Task: estimate the r²SCAN+rVV10 with HSE06 band edges result for a Fm$\bar{3}$m NaBr(100)/R$\bar{3}$m KHoS$_{2}$(10$\bar{1}$4) junction (remark: 4f levels left out).
Answer: VBO (film − the substrate) -1.52 eV and CBO (film − the substrate) 0.633 eV

Q: What does r²SCAN+rVV10 with HSE06 band edges give for an Imma Zn$_{2}$SnO$_{4}$(001) [spinel (100)]/Imma SiB$_{3}$(100) junction, lattice match 3?
A: The VBO (film − the substrate) is -1.73 eV and the CBO (film − the substrate) is -1.10 eV.

Task: estimate the HSE06 + spin-orbit coupling result for Si0.25Ge0.71875Sn0.03125/Si on Si(110).
Answer: CBO (second layer − the first layer) -0.0136 eV, VBO (first layer − the second layer) 0.906 eV, theoretical energy gap of the first layer 0.230 eV and theoretical energy gap of the second layer 1.12 eV

Task: estimate the r2SCAN result for the (301) face of hafnium nickel tin antimonide Hf$_{10}$NiSnSb$_{4}$ (space group I422) (without spin polarization).
Answer: surface energy σ 1.62 J m⁻²